Calculated properties

1. first-order saddle point on the gas-phase ligand-exchange pathway from GaH2(CH3) + SiH4 to GaH3 + SiH3CH3, singlet path: ωB97X-D3(BJ) Ga-C distance (breaking bond) 2.13 Å, MBO(Ga–C) for the breaking bond 0.56, Si-H distance (breaking bond) 1.72 Å, MBO(Si–H) for the breaking bond 0.42, interatomic distance R(Ga-H) of the incipient bond 1.66 Å, Mayer bond order of the incipient Ga···H bond 0.48